DFT results

| Compound | Functional | Result |
|---|---|---|
| As_Si at the a-Ti0.50(Si,Ge)0.50/Si0.5Ge0.5 interface (wide sample 1, layer 4, site 1, nearest neighbors: 2 Ge, 2 Si) | a tunnelling model on r2SCAN (VASP, relaxed) | log₁₀[ρc/(Ω cm²)] -9.25 |
| Ge diffusion hop via O-Zn-O, with Zn occupying the Si⁴⁺ site, at a +1.5%-strained SiO2/Si(111) interface (model A, around site 8, ∠Si-O-Si = 131° and 117°) | PET-MAD (a learned potential) | formation energy with the atom's chemical potential taken in crystalline Si -0.447 eV; Em 0.511 eV |
| InF + H3Si–OH insertion reaction | OrbMol (a learned potential, on PBE0 structures) | precursor complex binding energy 46.52 kJ mol⁻¹; energy of the insertion transition state relative to the free reactants 178.54 kJ mol⁻¹; ΔrE 97.98 kJ mol⁻¹ |
| a-Ti0.33Si0.67/Si (contact sample 2, dopant: Se_Si, plane 1, site 2, NN: 4 Si) | r2SCAN (VASP, relaxed) | ΔE_seg (bulk reference) -1.36 eV; change in electron Schottky barrier height -0.179 eV; dopant-induced volume change 6.08 Å^3 |
| Se hopping along Si⁴⁺-N(for O)-Ge(for Si⁴⁺) in amorphous SiO2, model B (across 1: Si-O-Si 114°) | PET-MAD (a learned potential) | reaction energy ΔE for the diffusion step -0.397 eV; Em 0.969 eV |
| O hopping along Si³⁺-Si³⁺-O at a Si(001)/SiO2 interface, model B (entry 1: Si-Si 2.26 Å, Si-O-Si 123°) at -5.0% strain | r2SCAN (CP2K, on a learned potential's structure, mesh: 2) | reaction energy ΔE for the diffusion step 6.39 eV; Em 6.93 eV |
| single phosphorus migration step along Si(2+)-O-Si(3+) at the interface between (001) Si and SiO2 with -1.2% applied strain (model B, across site 19, bridge angle 148°) | PET-MAD (a learned potential) | formation energy with the atom's chemical potential taken in crystalline Si 4.53 eV; reaction energy ΔE for the diffusion step 0.836 eV |
| a-Zr0.50Si0.50/Si (contact sample 3, dopant: B_Si, plane 4, site 1, NN: 4 Si) | a tunnelling model on r2SCAN (VASP, relaxed) | log₁₀[ρc/(Ω cm²)] -9.35 |
| H hopping along O-Sc(for Si⁴⁺)-O in amorphous SiO2, model A (around 12: Si-O-Si 123° and 154°) at +5.0% strain | DFT-HSE06 | reaction energy ΔE for the diffusion step 0.573 eV; Em 0.825 eV |
| substitutional In on Ge site 1 (2 Ti, 1 Ge and 2 Si neighbors) in the amorphous Ti0.50(Si,Ge)0.50 contact film on Si0.5Ge0.5 (sample 3) | PET-MAD (a learned potential, unrelaxed) | ΔE_seg (bulk reference) 0.332 eV |
| Sn for Si in the film (site 11, with 6 Ti and 2 Si as neighbours) at a contact of amorphous Ti0.62Si0.38 on Si, sample 2 | r2SCAN (VASP, relaxed) | ΔE_seg (bulk reference) 0.448 eV; change in electron Schottky barrier height -0.00538 eV; dopant-induced volume change 9.48 Å^3 |
| Ge hopping along S(for O)-Si⁴⁺-S(for O) in amorphous SiO2, model E (around 31: Si-O-Si 120° and 120°) | PET-MAD (a learned potential) | formation energy with the atom's chemical potential taken in crystalline Si 2.34 eV; Em 1.30 eV |